Simulation summary

Task: estimate the r²SCAN result for a (100)-oriented surface of Na2Te2O5 in C2/c (outermost layer O, subsurface NaO).
Answer: γ_surf 0.31 J/m²

Q: What does r²SCAN give for a (110)-oriented surface of cubic Ni4N (outermost layer half a plane of Ni, subsurface Ni2N)?
A: The γ_surf is 2.11 J/m².

Q: What does r²SCAN give for a (001)-oriented surface of intermetallic V3Au2 in I4/mmm (outermost layer Au, subsurface V)?
A: The γ_surf is 1.20 J/m².

Task: estimate the r²SCAN result for a (31-2)-oriented surface of titanium vanadium carbide (Ti2V3C4) in C2/m (outermost layer Ti2V3C4, subsurface Ti2V3C4).
Answer: γ_surf 1.81 J/m²

Q: What does r²SCAN give for the (0001) surface of Hf3Nb2Ga3 in P63/mcm (ending in half a plane of Nb over Hf3Ga3)?
A: The γ_surf is 2.28 J/m².

Q: What does r²SCAN give for a (10-10)-oriented surface of lithium erbium germanide (LiErGe) in P-62m (outermost layer Er, subsurface Ge)?
A: The γ_surf is 1.42 J/m².

Task: estimate the r²SCAN result for a (100)-oriented surface of B31 MnP (outermost layer half a plane of Mn, subsurface P).
Answer: γ_surf 1.77 J/m²

Task: estimate the r²SCAN result for a (110)-oriented surface of Li4Sr3Si2N6 in C2/m (outermost layer half a plane of Sr, subsurface N).
Answer: γ_surf 1.15 J/m²

Q: What does r²SCAN give for a (110)-oriented surface of intermetallic CePdGa3 in Cmcm (outermost layer Ga, subsurface 2 Ga)?
A: The γ_surf is 1.06 J/m².

Task: estimate the r²SCAN result for the (100) surface of BaTiO3 in Amm2 (ending in half a plane of BaO over TiO2).
Answer: γ_surf 1.24 J/m²

Q: What does r2SCAN+U give for a (110)-oriented surface of double perovskite Sr2NiTeO6 in C2/m (outermost layer half a plane of Ni, subsurface O)?
A: The γ_surf is 1.16 J/m².

Task: estimate the r2SCAN+rVV10 result for a (110)-oriented surface of C2H10F10N2Np2 in C2/c (outermost layer half a plane of F, subsurface F).
Answer: γ_surf 0.58 J/m²

Task: estimate the r²SCAN result for the (130) surface of Hg5O4Cl2 in Ibam (ending in Cl over HgO2).
Answer: γ_surf 0.34 J/m²

Q: What does r²SCAN give for a (112)-oriented surface of BaSr2GaO4F in I4/mcm (outermost layer half a plane of Ga2F2, subsurface O)?
A: The γ_surf is 0.99 J/m².

Task: estimate the r²SCAN result for a (110)-oriented surface of lutetium copper oxide (LuCu2O4) in C2/c (outermost layer half a plane of Cu, subsurface LuO).
Answer: γ_surf 2.07 J/m²

Q: What does r²SCAN give for a (111)-oriented surface of intermetallic HoAu in Pm-3m (outermost layer half a plane of Au, subsurface Ho)?
A: The γ_surf is 1.20 J/m².